DFT results

a free-standing (110) film of 8 cation layers cut from polar orthorhombic (Pca21) HfO2, polar axis c, with 3 × (O replaced by 2 F) on each face per 36 Å² cell; r2SCAN+rVV10 (remark: not checked against measurements; it may have no barrier to the lower form; only metastable); surface stress component parallel to the 5.04 Å lattice vector (positive = tensile) -1.14 N/m; tension-positive surface stress at right angles to the cell's 5.04 Å side -2.00 N/m; absolute off-diagonal component of the surface stress tensor, with one axis along the 5.04 Å cell edge 0.01 N/m
substrate-free Hf$_{0.5}$Zr$_{0.5}$O$_2$ film with a thickness of 3 cation layers, cut parallel to the (001) plane of the polar Pca21 crystal, polarization along the c axis, alternating Hf/Zr layers, OH⁻ added to the positive side and H⁺ to the negative side, 1 of each per 26 Å² surface cell; r2SCAN+rVV10 (remark: not checked against measurements); surface stress component parallel to the 5.04 Å lattice vector (positive = tensile) 1.74 N/m; tension-positive surface stress at right angles to the cell's 5.04 Å side -0.63 N/m; absolute off-diagonal component of the surface stress tensor, with one axis along the 5.04 Å cell edge 1.61 N/m